Simulation summary

According to r²SCAN, an O atom (bonded to 1 In and 2 Ga; 3.78 Å from the defect) at an O vacancy holding one H (charge +1; as H on metal; the missing O was bonded to 1 In and 3 Ga; nearest metals Ga at 2.1 Å, Ga at 2.1 Å, In at 2.2 Å, Ga at 2.4 Å and Ga at 3.2 Å) in amorphous In-Ga-O with In:Ga = 1:2 (remark: not checked against measurements; a learned potential made the glass; without the cell's charged background, about 0.2 eV higher per unit of positive charge; with the core hole its sign may differ) has an initial-state O 1s binding energy relative to the average for oxygen in the defect-free film of -0.12 eV and a defect-induced initial-state shift in the O 1s binding energy of the same atom of -0.03 eV.

At the r2SCAN on r2SCAN+rVV10 geometries level, reacted MoOCl4 (split into Cl3MoO (on O) and Cl (on Si)) on amorphous SiO<sub>2</sub> with 4.1 F atoms/nm² (0.69 nm⁻² coverage) (remark: one small patch, and a learned potential made the glass; the surface is metastable, as it has a lower form; other products may be lower) shows an adsorbate-induced VL shift vs. the surface before adsorption of -0.01 eV.

At the optB88-vdW//rev-vdW-DF2 level, CH<sub>3</sub>NH on CsCl-structured RuSi(110), mixed Ru/Si termination (remark: the same calculation in rev-vdW-DF2 missed its lab check) shows a formation energy relative to CH<sub>4</sub>(g), NH<sub>3</sub>(g) and H<sub>2</sub>(g) of 0.48 eV.

According to rev-vdW-DF2, substitutional Sb at the Rh site 2.3 Å below the Al/Rh-terminated RhAl(110) surface (remark: metastable, as a structure with a displaced host atom lies over 1 eV lower) has a z(Sb) − z(top atoms of clean surface) of -1.85 Å, an off-site displacement of Sb of 0.40 Å, a shortest Sb–Rh distance of 2.69 Å, a shortest Sb–Al distance of 2.74 Å, a net charge on antimony (Bader partitioning) of -0.37 e and a maximum displacement of the host atoms of 0.57 Å.